Calculated properties

Calculations on BaPt₂Al [#59] with G₀W₀@r2SCAN yield a τ_e at 2 eV (G₀W₀) of 6.9 fs, an inelastic mean free path of electrons at 2 eV from one-shot GW of 3.0 nm, an inelastic mean free path of electrons at 5 eV from one-shot GW of 0.8 nm, a G0W0 quasiparticle lifetime of holes 2 eV below the Fermi level of 10.4 fs and an inelastic scattering length of holes at 2 eV in the G0W0 approximation of 1.7 nm. Calculations on Ge₂Te₃ [#12] with r2SCAN+U+rVV10 yield a formation enthalpy of 0.00 eV atom⁻¹. As measured, RuP2 (Pnnm) has an optical gap of 0.8 eV (298 K). With hybrid DFT (HSE06), we obtain for marcasite-type RuP₂ a calculated energy gap of 1.05 eV. With r2SCAN's bands fitted to HSE06's (with spin-orbit coupling), we obtain for Ag₂SiSe₃ [#36] a HSE06+SOC band gap of the bands used of 1.49 eV. With r2SCAN, with HSE06's ε∞, we obtain for Ca₂FeO₃Br [#129] a highest zone-centre vibrational frequency including the LO shift of 746 cm⁻¹. With r2SCAN+U+rVV10, we obtain for the (213̄0) surface of CrI₃ [#193] a surface energy of 0.14 J/m^2. Calculations on ordered Mg₀.₂Cd₀.₈Se [#82] with G0W0 with spin-orbit coupling yield a calculated energy gap of 2.13 eV. With r2SCAN+rVV10, we obtain for the (101̄2) surface of SrZn₂Sb₂ [#164] a surface energy of 0.60 J/m^2. With DFT (r2SCAN), we obtain for Ba₂ZnO₃ [#15] a lattice contribution to the thermal conductivity at 300 K, maximized over direction (Boltzmann equation, r2SCAN functional) of 2.17 W/m·K. With DFT (PBEsol), we obtain for CuAl2-type Zr₂Ni a ρ(300 K) for 8 nm × 8 nm wire of 79.4 micro-ohm cm. Calculations on BaB₂S₄ [#9] with DFT (r2SCAN) yield a B_0 of 32 GPa. With r2SCAN+rVV10, we obtain for Cs2Bi2ZnS5 [Pnma] a ρ_calc of 5.14 g cm⁻³, an energy relative to the most stable decomposition products of -13 meV/atom and a crystal binding energy relative to isolated atoms of 3.33 eV atom⁻¹. Calculations on the (107) surface of Ca7Bi3O2 [I4/mmm] with r2SCAN+rVV10 yield a surface energy of 0.71 J/m^2. With r2SCAN, with independent particles, we obtain for ScCoSi [#62] an extinction coefficient k of the film at 248 nm of 2.12 and a Re(ñ) of the film at 248 nm of 2.21. With DFT (r2SCAN), we obtain for MnNi₄ [#87] a B_0 of 188 GPa. With an index that was given by hand, we obtain for Sc₂SiTe [#166] (gap: HSE06, wavelength: 193, period: 100, width: 30, height: 150) (remark: with an index that was given by hand) a wire-grid extinction ratio (ER) at λ = 193 nm of 13.3 dB, a wire-grid polarizer transmittance at 193 nm of 27 %, a Re(ñ) of the film at 193 nm of 1.15 and an extinction coefficient k of the film at 193 nm of 1.96.